Calculated properties

Task: estimate the r²SCAN result for intermetallic WRu3 in P6_3/mmc.
Answer: D(EF) 1.00 per eV per atom